TiTa4Cr5 (space group P4/mmm) | DFT (PBEsol) | lattice constant a 3.053 Å | c-axis lattice parameter 15.23 Å | D_calc 12.07 g/cm^3 | avg. NN distance rNN 2.639 Å
orthorhombic RbScGaF7 (space group Amm2, no. 38), uniaxial strain ∥ [001]: +2.4% | DFT (PBEsol) | ΔE vs. the undeformed cell 1.606 meV atom⁻¹ | σ_uniaxial (tensile > 0) 2.022 GPa
cubic CSe2 (carbon diselenide) (space group Pa-3, no. 205) | HSE06+D3 | D_calc 2.726 g/cm^3 | avg. NN distance rNN 1.687 Å | lattice constant a 7.454 Å | mean radius of the first coordination shell around the selenium site 1.687 Å
trigonal Pd2AuTe6 (space group P-31m, no. 162), P-31m configuration, 67% heteroatomic pairs | SevenNet-l3i5 (machine-learned potential) | cell volume per atom 26 A^3/atom
1T-HfS2 (space group P-3m1), +1% uniaxial strain along [0001] | HSE06+D3 | electron effective mass m* 0.58 m₀
tetragonal BaMg2Au2 (space group I4/mmm, no. 139), uniaxial strain ∥ [001]: +1.5% | PET-OMAD-S (machine-learned potential) | ΔE vs. the undeformed cell 0.775 meV atom⁻¹ | σ_uniaxial (tensile > 0) 0.694 GPa
orthorhombic Sn2BiAsSe5 (space group Cmc2_1, no. 36) | PET-OMAD-S (machine-learned potential) | ΔHf -0.2 eV per atom
rhombohedral Ga4AlInN6 (space group R3, no. 146), +2% equibiaxial strain in (11-20) | SevenNet-0 (machine-learned potential) | cell volume per atom 12 A^3/atom